Calculations on the (11-20) face of Sr2CaF6 (P-3m1, trigonal) (thickness t = 3.9 Å) with DFT-LDA yield an electron affinity of 1.40 eV.
Calculations on an atomically thin sheet of tetragonal plumbous oxide (3 ML) with HSE06@PBE yield an electron affinity of 2.40 eV.
Calculations on the (11-20) surface of InAlPSb (P3m1) (8.5 Å film) with DFT (PBEsol) yield an electron affinity of 4.06 eV.
Calculations on the (010) face of Ba2LaNbO6 (C2/m, monoclinic) (thickness t = 9.2 Å) with DFT (PBEsol) yield an electron affinity of 2.57 eV.
With DFT (PBE), we obtain for the (110) face of ordered Mg0.8Zn0.2O (I4/m, tetragonal) (thickness t = 9.4 Å) an electron affinity of 2.39 eV.
With DFT (PBEsol), we obtain for the (111) surface of cubic Ag2O (Pn-3m) (10.9 Å film) an electron affinity of 4.65 eV.
Calculations on the (001) surface of rock-salt AgCl (Fm-3m) (5.4 Å film) with DFT (r2SCAN) yield an electron affinity of 4.04 eV. In experiments on AgCl (Fm-3m), the electron affinity is 3 eV.
Calculations on a (10-10) film of Sc2AlN3 (about 8 Å thick ({211} on the underlying cubic axes), with Y for the outermost Sc) with DFT (PBE) yield an electron affinity of 2.65 eV.
Calculations on the (100) face of magnesium metasilicate (C2/m, monoclinic) (thickness t = 15.6 Å) with DFT (PBE) yield an electron affinity of 3.36 eV.
With DFT (PBEsol), we obtain for the (10-10) face of indium mononitride (thickness t = 6.1 Å) an electron affinity of 4.61 eV. Measurements on InN (P63mc) find an electron affinity of 5.8 eV (approximate).
With DFT (PBEsol), we obtain for the (10-10) surface of w-BN (P63mc) (15.5 Å film) an electron affinity of 2.73 eV. Measurements on BN (cubic, F-43m) find an electron affinity of -0.3 eV.
Calculations on the (11-20) face of wurtzite zinc telluride (thickness t = 6.5 Å) with DFT-LDA yield an electron affinity of 3.64 eV. In the lab, ZnTe (F-43m) shows an electron affinity of 3.5 eV (300 K).
With r²SCAN+D3(BJ), we obtain for the (110) face of fluorite cadmium difluoride (thickness t = 3.8 Å) an electron affinity of 4.13 eV. In experiments on CdF2 (fluorite, Fm-3m), the electron affinity is 4 eV (single crystal, photoemission yield).
With DFT-LDA, we obtain for the (001) surface of monoclinic ZrO2 (P21/c) (8.0 Å film) (remark: doubtful: the cells may differ in a second way, such as a distortion that only some of them made, so their differences needn't come from the stated change) an electron affinity of 3.77 eV. When ZrO2 (phase not stated) is measured, the electron affinity is 2.5 eV.
Calculations on an atomically thin sheet of ordered In0.5Ga0.5Se (P6_3mc, hexagonal) (2 ML) with r²SCAN+D3(BJ) (remark: doubtful) yield an electron affinity of 4.64 eV.
With PBE+D3, we obtain for the (110) face of zinc-blende aluminum monophosphide (F-43m, cubic) (thickness t = 9.6 Å) an electron affinity of 4.53 eV.